First-principles data

OH- and NH-terminated β-Si3N4(0001) (6.0 OH/nm², 6.0 NH/nm²), HfI4 adsorbed, 1.50 nm² cell, gas at 10 Pa
functional: transition-state theory on ωB97M-V//r2SCAN+rVV10
remark: not checked against measurements; includes a surface proton's move; the slab has a lower form
base-10 logarithm of the equilibrium fractional coverage of the intact adsorbate at 250 °C, without reactions: 0.0

orthorhombic NiSi (Pnma), MnP-type structure, axes b < a < c, in compression along [100], other stresses relaxed
functional: DFT-r2SCAN
min. phonon freq. (12% compressive strain, small-supercell q-points, excl. Γ acoustic modes, imaginary if < 0): 2.78 THz

SnS-structured monolayer GeS, at +1% biaxial strain, uniform polarization reversal at fixed lattice
functional: HSE06 on r2SCAN+rVV10 geometries
remark: not checked against measurements; not at this method's own saddle
switching barrier Eb: 594.00 meV per 4-atom cell

interstitial Na atom in organosilicate glass (SiCOH) with one methyl per three Si atoms, charge +1, mean over cells
functional: DD-PBE0 on r2SCAN geometries
remark: not checked against measurements; the glass is a bond-switching model
diffusion barrier for 10 Å of travel starting at the global-minimum site: 0.63 eV

gas-phase dissociative electron attachment e⁻ + SiMe3(OMe) → SiMe2(OMe) + CH3⁻
functional: PBE0-D3(BJ)//ωB97X-D3(BJ)
remark: not checked against measurements
thermodynamic threshold (T = 0 K): 3.90 eV

C-type Y2O3, yttrium-site calcium (Ca_Y), on the 8a site with 6 O neighbours at a mean 2.28 Å
functional: DFT-r2SCAN
nearest-neighbour Ca–O distance, charge state 0: 2.30 Å
Ca off-site displacement, q = 0: 0.08 Å

alpha-Sb2Te3, antimony-site lanthanum (La_Sb)
functional: DD-RSH-CAM
remark: this method missed its lab check
only thermodynamically stable charge state: 0.00 e

HBr adsorbed on Si0.5Ge0.5(100) with OH on the Si and H on the Ge of each dimer, on alternate sides of the row, coverage 0.82 per nm², intact
functional: r2SCAN+rVV10
remark: one random arrangement of the alloy
sum of the net atomic Bader charges over the adsorbate: -0.03 e
adsorption-induced vacuum level shift: 0.34 eV

*CH3CH2CH2CH3 → *CH3CH2CH2CH2 + *H over Rh(111)
functional: harmonic transition-state theory on optB88-vdW//rev-vdW-DF2
remark: the same calculation in rev-vdW-DF2 missed its lab check on barriers
lg(k_fwd/s⁻¹) at 200 °C: 5.7
lg(k_fwd/s⁻¹) at 300 °C: 6.8
lg(k_fwd/s⁻¹) at 400 °C: 7.7
log10 kb (s⁻¹ per site, unit coverages) at 300 °C: 8.0
log10 of the reaction probability per incident gas molecule at 300 °C: -3.1

gas-phase fragmentation of precursor ion W(CF3)Cl5⁺ to product ion WCl5⁺ and neutral CF3
functional: ωB97M-V//ωB97X-D3(BJ)
remark: not checked against measurements
dissociation energy at 0 K: 0.29 eV

aqueous conversion of [FeF(OH)(H2O)4]⁺ (octahedral, sextet) to [FeF(OH)(H2O)3]⁺ (trigonal bipyramidal, sextet), balanced by liquid water
functional: ωB97M-V/SMD//B3LYP-D4 with no outer waters
remark: not checked against measurements
ΔG° at 25 °C: 20.8 kJ/mol

hexagonal NbSi2 (P6222), phosphorus interstitial defect (P_i)
functional: DFT-PBEsol
remark: not checked against measurements
formation energy relative to the most stable P site in the extreme Nb-rich limit, where a native defect has zero formation energy: 4.47 eV
formation energy relative to the most stable P site in the extreme Si-rich limit, where a native defect has zero formation energy: 2.29 eV
formation energy relative to the most stable P site, at the midpoint of the chemical potential range: 3.38 eV

Cl on O's site in amorphous InGaZnO4, at an O site originally bonded to Ga at 1.90 Å, Zn at 2.13 Å, In at 2.18 Å, In at 2.25 Å, Fermi level at the conduction band minimum, against ½Cl2 and ½O2
functional: DFT-r2SCAN
remark: a learned potential made the glass; not checked against measurements; one site in one model; the ion has left its site, so it's more like an interstitial near a neutral vacancy; in a larger cell the conduction band may take its electrons; includes a lasting rearrangement of the glass
charged-state formation energy (q = -1): 2.80 eV

(-121) twin boundary in the monoclinic phase of HfO2
functional: DFT-r2SCAN
remark: not checked against measurements
separation work with plain, relaxed crystal surfaces as the final state: 2.32 J/m^2
energy per unit area to cleave the defect-free crystal along the boundary planes: 3.91 J/m^2

clean TiN(100), reaction C2H3O2* + H2O → AcOH + OH* at a full inhibitor layer of acetic acid (bound by AcOH → C2H3O2* + ½ H2; 5.6 per nm²), 1.78 nm² cell, gas at 10 Pa
functional: transition-state theory on r2SCAN+rVV10
remark: this method missed its lab check on layers' densities and losses; a higher saddle may lie on the way; the saddle may be that of another motion; the top comes before the co-reactant splits
log10 of the site-normalized net reaction rate in s⁻¹ at 150 °C, with competing channels neglected: -11.3
log10 of the site-normalized net reaction rate in s⁻¹ at 250 °C, with competing channels neglected: -7.9
log10 of the site-normalized net reaction rate in s⁻¹ at 350 °C, with competing channels neglected: -5.7
log10 of the site-normalized net reaction rate in s⁻¹ at 450 °C, with competing channels neglected: -4.1

amorphous SiO2 with 4.1×10¹⁴ OH/cm², reaction O-H* + RuO4 → O-RuO3(OH)* at a full inhibitor layer of (dimethylamino)trimethylsilane (bound by SiMe3(NMe2) + H* → SiC3H9* + C2H7N; 2.8 per nm²), 1.45 nm² cell, gas at 10 Pa
functional: transition-state theory on optB88-vdW//r2SCAN+rVV10
remark: not checked against measurements; one patch of a glass that a learned potential made; the product can fall back, so it assumes a further step that takes 1 s; the slab has a lower form; with estimated vibrations
log10 of the site-normalized net reaction rate in s⁻¹ at 150 °C, with competing channels neglected: -28.3
log10 of the site-normalized net reaction rate in s⁻¹ at 250 °C, with competing channels neglected: -25.2
log10 of the site-normalized net reaction rate in s⁻¹ at 350 °C, with competing channels neglected: -23.1